Calculated properties

* intermetallic Hf$_{2}$IrAg (P4/mmm): r²SCAN mass density 14.93 g/cm3, mean nearest-neighbor separation 2.878 Å, cell length a 4.826 Å, c lattice constant 3.138 Å, average nearest-neighbor distance at the 8-coordinate Hf site 2.878 Å
* intermetallic TiRhPtIn (I$\bar{4}$m2): r²SCAN mass density 12.06 g/cm3, mean nearest-neighbor separation 2.782 Å, cell length a 4.113 Å, c lattice constant 7.495 Å, average nearest-neighbor distance at the 12-coordinate Ti site 2.824 Å
* barium tin oxide BaSnO$_{3}$ (R$\bar{3}$c): GGA-PBEsol mass density 7.209 g/cm3, cell length a 5.829 Å, c lattice constant 14.28 Å; vs observed: BaSnO3 (Pm-3m): density 7.23 g/cm³ (calculated from lattice parameter)
* ordered Mg$_{0.75}$Cd$_{0.25}$O (Pmmm): r²SCAN mass density 4.976 g/cm3, mean nearest-neighbor separation 2.119 Å, cell length a 3.057 Å, b-axis lattice constant 4.385 Å, c lattice constant 6.208 Å, average nearest-neighbor distance at the 6-coordinate Cd site 2.267 Å